First-principles data

crystal  symmetry  system  theory  remark  result
Cu4 Pt5  P1, #1  substitutional Au on the Cu site (Au_Cu) (site 1 of 4), 1 out of 16  HSE  -  DOS within ~0.4 eV of EF 0.537 states/eV per atom
Au2Ag7InSn2  Amm2  neutral Ag-on-Au antisite, 36-atom cell  vdW-DF  -  DOS within ~0.4 eV of EF 0.295 states/eV per atom
Al4 C6 Nb3  R3̄m, #166  -  DFT-LDA  -  DOS within ~0.4 eV of EF 0.251 states/eV per atom
LaAl3Ge2  P63/mmc  Zn substituting for Al (7-fold site), 1 in 18  r²SCAN  -  DOS within ~0.4 eV of EF 0.412 states/eV per atom
Au4 Mg4 Pd5  P1̄, #2  -  r²SCAN  -  DOS within ~0.4 eV of EF 0.329 states/eV per atom
Al7 Ba3 Mg2  C2/m, #12  substitutional Li on the Mg site (Li_Mg), 1 out of 6  MS-B86bl  -  DOS within ~0.4 eV of EF 0.432 states/eV per atom
Ga5 Ru1 Y1  P4/mmm, #123  -  r²SCAN  -  DOS within ~0.4 eV of EF 0.319 states/eV per atom
Ir2 Pd1 Y3  Cmmm, #65  -  r²SCAN+SOC  -  DOS within ~0.4 eV of EF 0.431 states/eV per atom
La2SnGe2  P4/mbm  -  HSE  -  DOS within ~0.4 eV of EF 0.352 states/eV per atom
V9Te8  P1  -  r²SCAN  doubtful: the cells may differ in a second way, such as a distortion that only some of them made, so their differences needn't come from the stated change  DOS within ~0.4 eV of EF 0.646 states/eV per atom
Pb1 Sn1 Ta6  F4₁32, #210  -  r²SCAN+SOC  -  DOS within ~0.4 eV of EF 0.914 states/eV per atom
Re1 Si1 Ta1  P31m, #157  neutral Si vacancy defect (Vac_Si) (9-fold site), 27 atoms/cell  r²SCAN  -  DOS within ~0.4 eV of EF 0.397 states/eV per atom
Ga1 In1 Pd2 Ti2  P6̄m2, #187  neutral Ga antisite on the In site (Ga_In), 36 atoms/cell  mBEEF  -  DOS within ~0.4 eV of EF 0.680 states/eV per atom
Pt3 S2 Se3 Te1  Cm, #8  -  rev-vdW-DF2  -  DOS within ~0.4 eV of EF 0.266 states/eV per atom; enthalpy of mixing ΔH_mix from the Cm end members Pt₃TeS₅ and Pt₃TeSe₅ 10.70 meV/atom
ScNiAl5  P4/mmm  -  MS-PBEl  -  DOS within ~0.4 eV of EF 0.306 states/eV per atom
Mg8 Sr1 Zn4  C2/m, #12  -  r²SCAN  doubtful  DOS within ~0.4 eV of EF 0.361 states/eV per atom